{"compound": "In₃Al₅GaN₉", "space_group": "P3", "system": "distant dopant pair", "method": "PET-OMat-S (machine-learned potential)", "pair interaction energy (negative = attractive) [eV]": 0.011}
{"compound": "Li₅CuNb₂S₈", "space_group": "P-4m2", "system": "distant dopant pair", "method": "MACE-MPA-0 (machine-learned potential)", "pair interaction energy (negative = attractive) [eV]": 0.285}
{"compound": "AlGe₁₀Si", "space_group": "P1", "system": "two dopants in close proximity", "method": "GFN1-xTB (tight binding)", "pair interaction energy (negative = attractive) [eV]": 0.240}
{"compound": "Ti₂Pt₆Si₇Ge", "space_group": "Cm", "system": "middle dopant pair", "method": "PET-OMat-S (machine-learned potential)", "pair interaction energy (negative = attractive) [eV]": 0.056}